Relaxed structures from a DFT study of Ru on Si's site at the perfect screw dislocation in Si (Fd-3m)

They can include metastable forms and reference structures, such as a clean host or a free molecule. Learned potentials proposed many of the starting structures, and made any amorphous part.

The defect in the dipole's cell (RuSi575), relaxed in r2SCAN:
576
Lattice="20.3435 -18.8596 1.9249 19.8426 18.8596 -1.9245 0 0 15.3992" pbc="T T T"
Si 28.895 9.81 -0.956
Si 13.282 8.972 -0.694
Si 26.663 9.061 -0.735
Si 13.279 6.616 -0.628
Si 15.503 9.775 -0.552
Si 24.413 13.006 -0.574
Si 17.764 5.878 -0.462
Si 24.446 5.92 -0.534
Si 19.983 6.684 -0.452
Si 19.974 9.04 -0.493
Si 22.197 9.843 -0.536
Si 15.5 12.132 -0.518
Si 22.189 12.202 -0.483
Si 17.719 12.935 -0.442
Si 17.793 3.524 -0.321
Si 17.695 15.29 -0.309
Si 19.906 16.104 -0.287
Si 13.569 -0.452 0.048
Si 32.291 0.319 -0.019
Si 15.734 0.365 -0.03
Si 39.046 0.385 0.015
Si 19.84 18.456 -0.039
Si 5.591 0.442 0.082
Si 24.657 -3.501 0.387
Si 13.504 -2.811 0.359
Si 28.884 0.386 0.4
Si 5.486 2.787 0.359
Si 34.537 3.492 0.403
Si 26.889 -2.7 0.526
Si 11.319 -3.702 0.644
Si 32.332 2.658 0.557
Si 7.718 3.513 0.607
Si 11.307 -6.021 0.719
Si 7.712 5.889 0.7
Si 29.153 -6.645 0.825
Si 30.022 6.659 0.847
Si 30.023 9.02 0.922
Si 9.056 -6.69 1.044
Si 9.926 6.661 1.045
Si 9.926 9.027 0.962
Si 27.782 5.943 1.143
Si 31.354 -5.839 1.157
Si 31.328 -3.444 1.211
Si 27.787 3.603 1.187
Si 12.158 9.783 1.178
Si 25.55 9.843 1.234
Si 12.204 2.68 1.348
Si 14.41 5.847 1.343
Si 25.547 12.21 1.3
Si 6.761 -2.665 1.38
Si 16.633 6.647 1.438
Si 23.328 6.704 1.401
Si 16.626 9.003 1.389
Si 23.321 9.062 1.371
Si 18.847 9.807 1.431
Si 14.376 12.918 1.393
Si 4.543 -3.489 1.502
Si 33.571 -2.791 1.538
Si 25.581 2.781 1.52
Si 14.425 3.489 1.491
Si 21.107 5.904 1.48
Si 18.836 12.163 1.476
Si 21.055 12.968 1.466
Si 10.283 -0.549 1.604
Si 18.918 2.737 1.637
Si 21.131 3.547 1.612
Si 21.024 15.322 1.608
Si 25.514 0.429 1.848
Si 23.344 -0.386 1.915
Si 33.48 -0.449 1.856
Si 2.189 0.415 1.91
Si 12.403 0.355 1.882
Si 18.989 0.386 1.901
Si 35.699 0.367 1.929
Si 16.782 -0.43 1.953
Si 6.671 -0.339 2.029
Si 19.154 -16.122 2.185
Si 21.366 -15.307 2.204
Si 21.285 -3.539 2.203
Si 16.833 -2.783 2.183
Si 23.499 -2.725 2.249
Si 21.349 -12.951 2.333
Si 19.094 -6.697 2.335
Si 21.314 -5.892 2.344
Si 14.62 -3.589 2.289
Si 35.661 2.71 2.276
Si 4.359 3.574 2.285
Si 16.89 -12.211 2.375
Si 23.568 -12.147 2.407
Si 16.882 -9.855 2.424
Si 23.57 -9.788 2.438
Si 19.104 -9.053 2.38
Si 14.633 -5.944 2.419
Si 14.668 -13.011 2.469
Si 25.797 -6.624 2.51
Si 10.153 -2.773 2.512
Si 12.415 -9.094 2.623
Si 25.789 -8.979 2.574
Si 12.417 -6.745 2.63
Si 28.051 -3.488 2.578
Si 31.167 3.491 2.572
Si 28.034 -5.856 2.695
Si 8.812 2.87 2.654
Si 31.155 5.852 2.707
Si 28.787 0.54 2.903
Si 8.707 0.563 2.932
Si 28.896 9.823 2.899
Si 7.936 -5.869 3.035
Si 11.058 5.854 3.039
Si 32.498 -6.719 3.084
Si 28.917 2.856 3.071
Si 26.675 6.688 3.129
Si 26.669 9.053 3.13
Si 7.945 -3.499 3.155
Si 30.263 -2.756 3.208
Si 11.061 3.487 3.18
Si 13.282 6.641 3.223
Si 13.275 9.005 3.154
Si 24.445 5.926 3.322
Si 15.503 9.783 3.297
Si 22.194 9.837 3.31
Si 15.494 12.14 3.33
Si 24.409 12.996 3.264
Si 24.465 3.573 3.443
Si 17.758 5.871 3.386
Si 19.979 6.678 3.394
Si 19.971 9.035 3.354
Si 22.186 12.195 3.363
Si 17.713 12.942 3.408
Si 34.705 -3.586 3.452
Si 3.391 -2.72 3.485
Si 15.564 2.7 3.473
Si 17.782 3.514 3.523
Si 17.687 15.299 3.546
Si 36.917 -2.782 3.556
Si 22.251 2.766 3.556
Si 19.899 16.107 3.568
Si 26.746 -0.353 3.742
Si 3.234 -0.379 3.826
Si 36.87 -0.43 3.803
Si 15.606 0.358 3.828
Si 22.292 0.416 3.825
Si 39.076 0.385 3.845
Si 19.822 18.456 3.843
Si 13.38 -0.458 3.93
Si 20.101 -0.403 3.854
Si 5.401 0.435 3.902
Si 32.504 0.36 3.895
Si 22.492 -16.095 4.103
Si 18.035 -15.342 4.146
Si 17.954 -3.568 4.123
Si 20.166 -2.754 4.099
Si 24.637 -3.493 4.239
Si 13.49 -2.803 4.207
Si 30.389 -0.557 4.18
Si 5.471 2.794 4.21
Si 18.011 -12.986 4.28
Si 24.688 -12.931 4.334
Si 20.23 -12.179 4.268
Si 20.224 -9.822 4.308
Si 22.446 -9.018 4.348
Si 15.757 -6.725 4.331
Si 22.44 -6.66 4.296
Si 17.976 -5.923 4.254
Si 34.523 3.49 4.261
Si 13.543 -12.239 4.44
Si 15.761 -9.082 4.365
Si 24.662 -5.853 4.391
Si 26.856 -2.678 4.36
Si 32.302 2.684 4.409
Si 26.911 -12.149 4.504
Si 13.542 -9.887 4.503
Si 26.912 -9.794 4.516
Si 11.258 -3.527 4.458
Si 7.656 3.685 4.494
Si 11.267 -5.902 4.554
Si 7.669 6.004 4.567
Si 29.148 -6.683 4.686
Si 30.023 6.654 4.694
Si 29.141 -9.041 4.761
Si 9.929 9.025 4.817
Si 30.022 9.016 4.768
Si 9.051 -6.672 4.902
Si 9.922 6.668 4.892
Si 31.4 -6.02 5.009
Si 27.805 5.885 5.024
Si 31.409 -3.702 5.078
Si 27.811 3.514 5.109
Si 12.16 9.771 5.061
Si 25.538 9.861 5.077
Si 25.534 12.217 5.149
Si 6.771 -2.697 5.201
Si 12.213 2.652 5.226
Si 14.407 5.838 5.189
Si 16.625 9.002 5.237
Si 23.316 9.064 5.221
Si 4.549 -3.506 5.34
Si 14.433 3.474 5.344
Si 21.1 5.907 5.328
Si 16.632 6.643 5.288
Si 23.32 6.707 5.251
Si 18.849 9.807 5.279
Si 18.84 12.166 5.323
Si 14.379 12.912 5.254
Si 21.061 12.971 5.313
Si 33.592 -2.812 5.386
Si 25.581 2.784 5.376
Si 8.686 0.532 5.454
Si 18.91 2.738 5.481
Si 21.123 3.552 5.457
Si 21.035 15.329 5.455
Si 33.657 -0.457 5.729
Si 6.567 -0.373 5.735
Si 18.971 0.386 5.728
Si 25.661 0.439 5.669
Si 16.78 -0.433 5.757
Si 23.444 -0.377 5.761
Si 2.188 0.412 5.813
Si 35.821 0.36 5.788
Si 12.301 0.326 5.876
Si 19.166 -16.125 6.033
Si 16.827 -2.783 6.024
Si 21.378 -15.315 6.051
Si 14.616 -3.593 6.133
Si 21.288 -3.532 6.059
Si 23.503 -2.719 6.109
Si 35.674 2.702 6.118
Si 4.357 3.572 6.142
Si 21.355 -12.959 6.182
Si 16.886 -12.211 6.229
Si 19.102 -9.051 6.233
Si 19.094 -6.694 6.19
Si 21.313 -5.888 6.198
Si 14.665 -13.013 6.33
Si 23.574 -12.156 6.257
Si 16.88 -9.854 6.277
Si 23.567 -9.8 6.288
Si 14.633 -5.948 6.26
Si 12.41 -9.088 6.446
Si 25.793 -9.018 6.419
Si 12.409 -6.731 6.433
Si 25.786 -6.656 6.354
Si 28.005 -3.509 6.401
Si 8.82 2.756 6.362
Si 31.126 3.48 6.444
Si 28.01 -5.874 6.541
Si 10.164 -2.883 6.505
Si 31.139 5.849 6.56
Si 30.36 -0.592 6.672
Si 28.893 9.815 6.746
Si 10.266 -0.576 6.78
Si 7.919 -5.865 6.894
Si 30.254 -2.901 6.921
Si 11.042 5.848 6.884
Si 32.504 -6.737 6.994
Si 7.915 -3.499 7.034
Si 11.029 3.48 7.004
Si 26.656 6.724 6.952
Si 13.283 8.969 7.009
Si 26.659 9.072 6.962
Si 28.91 2.761 7.052
Si 13.279 6.613 7.073
Si 15.503 9.774 7.147
Si 24.414 13.003 7.123
Si 17.765 5.878 7.238
Si 24.441 5.927 7.166
Si 19.985 6.683 7.248
Si 19.974 9.04 7.206
Si 22.198 9.843 7.163
Si 15.5 12.132 7.184
Si 22.189 12.202 7.216
Si 34.702 -3.593 7.313
Si 3.411 -2.722 7.328
Si 15.582 2.709 7.331
Si 24.452 3.573 7.294
Si 17.718 12.935 7.259
Si 36.911 -2.784 7.419
Si 22.24 2.768 7.4
Si 17.794 3.523 7.378
Si 17.694 15.291 7.396
Si 19.905 16.104 7.414
Si 32.383 0.312 7.602
Si 22.282 0.416 7.638
Si 13.57 -0.45 7.748
Si 3.363 -0.379 7.688
Si 20.077 -0.403 7.686
Si 26.642 -0.385 7.699
Si 36.854 -0.436 7.708
Si 15.736 0.367 7.671
Si 39.047 0.383 7.724
Si 19.833 18.455 7.674
Si 5.589 0.44 7.784
Si 20.154 -2.753 7.947
Si 28.755 0.537 7.932
Si 22.488 -16.094 7.966
Si 18.041 -15.34 7.99
Si 17.943 -3.564 7.971
Si 18.015 -12.986 8.127
Si 20.233 -12.181 8.114
Si 22.437 -6.666 8.145
Si 17.968 -5.921 8.105
Si 24.64 -3.509 8.089
Si 13.505 -2.81 8.059
Si 5.485 2.785 8.06
Si 34.521 3.469 8.096
Si 24.689 -12.932 8.195
Si 20.224 -9.825 8.156
Si 15.754 -9.082 8.216
Si 22.445 -9.022 8.197
Si 15.748 -6.724 8.183
Si 24.659 -5.867 8.238
Si 26.86 -2.707 8.234
Si 32.304 2.643 8.227
Si 13.528 -12.23 8.292
Si 11.319 -3.701 8.344
Si 7.716 3.51 8.309
Si 26.904 -12.131 8.404
Si 13.526 -9.865 8.351
Si 26.907 -9.781 8.394
Si 11.308 -6.02 8.419
Si 7.711 5.885 8.403
Si 29.141 -6.677 8.534
Si 29.143 -9.039 8.614
Si 30.02 6.668 8.55
Si 30.025 9.027 8.622
Si 9.056 -6.686 8.745
Si 9.925 6.656 8.749
Si 9.925 9.021 8.67
Si 31.362 -5.923 8.871
Si 27.756 3.683 8.931
Si 27.767 6.002 8.862
Si 12.16 9.767 8.89
Si 25.55 9.844 8.939
Si 31.351 -3.56 8.951
Si 12.204 2.68 9.049
Si 14.41 5.848 9.045
Si 25.546 12.21 9.001
Si 6.761 -2.666 9.08
Si 16.633 6.647 9.138
Si 23.328 6.706 9.104
Si 16.626 9.004 9.089
Si 23.321 9.064 9.072
Si 18.847 9.807 9.131
Si 14.376 12.914 9.095
Si 4.544 -3.492 9.201
Si 33.571 -2.81 9.239
Si 25.571 2.793 9.222
Si 14.426 3.489 9.191
Si 21.107 5.904 9.181
Si 18.837 12.163 9.177
Si 21.056 12.967 9.166
Si 10.284 -0.548 9.303
Si 18.919 2.737 9.338
Si 21.132 3.548 9.316
Si 21.025 15.321 9.309
Si 25.5 0.437 9.539
Si 33.435 -0.472 9.564
Si 23.336 -0.382 9.618
Si 2.184 0.413 9.616
Si 12.404 0.356 9.582
Si 18.99 0.387 9.608
Si 35.667 0.351 9.639
Si 16.782 -0.429 9.655
Si 6.673 -0.34 9.729
Si 19.155 -16.124 9.887
Si 21.367 -15.309 9.905
Si 21.279 -3.539 9.904
Si 16.834 -2.783 9.885
Si 23.489 -2.724 9.95
Si 21.347 -12.954 10.034
Si 19.091 -6.7 10.037
Si 21.31 -5.894 10.047
Si 14.621 -3.588 9.99
Si 35.649 2.699 9.974
Si 4.359 3.574 9.987
Si 16.883 -12.221 10.075
Si 23.565 -12.151 10.108
Si 16.877 -9.862 10.124
Si 23.565 -9.794 10.139
Si 19.099 -9.058 10.081
Si 14.634 -5.943 10.12
Si 14.659 -13.027 10.168
Si 25.786 -6.636 10.209
Si 10.154 -2.772 10.212
Si 12.416 -9.09 10.324
Si 25.783 -8.989 10.275
Si 12.418 -6.741 10.331
Si 28.033 -3.515 10.271
Si 31.158 3.477 10.267
Si 28.019 -5.875 10.397
Si 28.805 0.554 10.421
Si 8.813 2.869 10.355
Si 31.157 5.843 10.4
Si 8.708 0.562 10.631
Si 28.897 9.825 10.602
Si 7.936 -5.868 10.737
Si 11.059 5.853 10.742
Si 32.503 -6.742 10.811
Si 28.912 2.853 10.761
Si 26.668 9.065 10.843
Si 7.946 -3.498 10.856
Si 30.246 -2.812 10.873
Si 11.061 3.486 10.882
Si 13.283 6.639 10.929
Si 26.672 6.705 10.855
Si 13.276 9.002 10.865
Si 24.446 5.929 11.026
Si 15.503 9.783 10.998
Si 22.194 9.836 11.012
Si 15.494 12.139 11.033
Si 24.41 12.995 10.965
Si 17.758 5.871 11.086
Si 19.979 6.677 11.096
Si 19.971 9.034 11.055
Si 22.187 12.194 11.064
Si 17.713 12.942 11.109
Si 34.701 -3.59 11.16
Si 3.392 -2.722 11.185
Si 15.565 2.7 11.174
Si 17.782 3.514 11.225
Si 24.466 3.574 11.153
Si 17.686 15.299 11.247
Si 36.912 -2.784 11.26
Si 22.254 2.768 11.262
Si 19.899 16.108 11.268
Si 26.785 -0.34 11.403
Si 3.237 -0.38 11.526
Si 36.832 -0.433 11.524
Si 15.606 0.358 11.53
Si 22.302 0.418 11.536
Si 19.822 18.458 11.539
Si 13.38 -0.457 11.63
Si 20.109 -0.401 11.561
Si 32.42 0.335 11.634
Si 5.403 0.436 11.601
Si 39.05 0.381 11.554
Si 22.491 -16.095 11.806
Si 18.026 -15.35 11.844
Si 17.955 -3.568 11.825
Si 20.167 -2.753 11.802
Si 30.29 -0.608 11.753
Si 24.645 -3.482 11.93
Si 13.491 -2.802 11.908
Si 5.472 2.795 11.911
Si 18.006 -12.991 11.98
Si 24.688 -12.931 12.035
Si 20.227 -12.182 11.969
Si 20.224 -9.823 12.008
Si 22.446 -9.016 12.049
Si 15.758 -6.726 12.032
Si 22.444 -6.656 11.996
Si 17.976 -5.923 11.955
Si 34.513 3.481 11.956
Si 13.542 -12.242 12.138
Si 15.76 -9.083 12.065
Si 24.667 -5.844 12.09
Si 26.865 -2.659 12.052
Si 32.292 2.673 12.11
Si 26.911 -12.147 12.206
Si 13.542 -9.889 12.202
Si 26.913 -9.792 12.217
Si 11.258 -3.526 12.159
Si 7.657 3.687 12.194
Si 11.267 -5.901 12.255
Si 7.671 6.006 12.268
Si 29.147 -6.679 12.39
Si 30.029 6.645 12.394
Si 29.14 -9.037 12.464
Si 9.93 9.031 12.519
Si 30.024 9.009 12.465
Si 9.052 -6.67 12.603
Si 9.923 6.672 12.593
Si 31.391 -5.999 12.717
Si 27.817 5.862 12.729
Si 31.375 -3.678 12.801
Si 27.84 3.481 12.822
Si 12.157 9.788 12.765
Si 25.536 9.865 12.787
Si 6.771 -2.697 12.901
Si 12.214 2.65 12.926
Si 14.409 5.836 12.892
Si 16.626 9.002 12.937
Si 23.316 9.063 12.923
Si 25.533 12.22 12.855
Si 4.55 -3.506 13.04
Si 14.433 3.472 13.045
Si 21.101 5.906 13.03
Si 16.632 6.643 12.988
Si 23.32 6.706 12.954
Si 18.849 9.806 12.979
Si 18.841 12.164 13.023
Si 14.378 12.916 12.955
Si 21.062 12.971 13.013
Si 33.574 -2.827 13.085
Si 25.599 2.783 13.077
Si 8.688 0.532 13.153
Si 18.91 2.738 13.183
Si 21.123 3.551 13.161
Si 21.036 15.329 13.153
Si 6.569 -0.373 13.434
Si 18.971 0.386 13.43
Si 25.722 0.442 13.36
Si 33.551 -0.489 13.482
Si 16.781 -0.433 13.457
Si 23.486 -0.37 13.465
Si 35.743 0.347 13.506
Si 2.188 0.414 13.509
Si 12.3 0.325 13.577
Si 19.158 -16.126 13.733
Si 16.827 -2.783 13.724
Si 21.373 -15.314 13.751
Si 14.616 -3.593 13.834
Si 21.297 -3.528 13.759
Si 23.517 -2.714 13.806
Si 35.659 2.697 13.82
Si 4.357 3.576 13.841
Si 21.357 -12.955 13.882
Si 16.883 -12.214 13.928
Si 19.102 -9.05 13.932
Si 19.097 -6.693 13.89
Si 21.318 -5.885 13.897
Si 14.661 -13.019 14.028
Si 23.578 -12.147 13.957
Si 16.88 -9.856 13.977
Si 23.577 -9.786 13.987
Si 14.633 -5.948 13.96
Si 12.41 -9.09 14.145
Si 25.807 -8.992 14.117
Si 12.409 -6.732 14.132
Si 25.813 -6.62 14.052
Si 28.07 -3.413 14.078
Si 8.821 2.756 14.061
Si 28.043 -5.804 14.236
Si 10.163 -2.882 14.205
Ru 30.351 -0.293 14.222
Si 31.162 3.475 14.152
Si 31.147 5.844 14.261
Si 10.265 -0.577 14.481
Si 7.919 -5.864 14.595
Si 30.308 -2.56 14.564
Si 11.042 5.849 14.583
Si 32.496 -6.714 14.699
Si 7.915 -3.498 14.734
Si 28.985 2.63 14.709
Si 11.029 3.481 14.703
Si 26.665 6.708 14.65
Si 34.697 -3.591 15.011
Si 3.411 -2.721 15.026
Si 15.582 2.707 15.031
Si 24.46 3.565 14.993
Si 36.908 -2.783 15.118
Si 22.245 2.766 15.1
Si 22.297 0.413 15.333
Si 3.366 -0.377 15.382
Si 20.087 -0.402 15.383
Si 26.691 -0.379 15.419
Si 36.852 -0.433 15.393
Si 20.16 -2.752 15.646
Si 22.488 -16.091 15.664
Si 18.03 -15.345 15.69
Si 17.947 -3.562 15.67
Si 18.012 -12.988 15.826
Si 20.232 -12.181 15.813
Si 22.445 -6.66 15.843
Si 17.97 -5.919 15.804
Si 24.693 -12.926 15.894
Si 20.227 -9.823 15.854
Si 15.756 -9.079 15.915
Si 22.449 -9.017 15.895
Si 15.749 -6.722 15.882
Si 24.671 -5.858 15.936
Si 13.532 -12.226 15.991
Si 13.528 -9.864 16.049
Si 26.908 -12.121 16.101
Si 26.915 -9.767 16.091
Si 29.149 -9.014 16.309
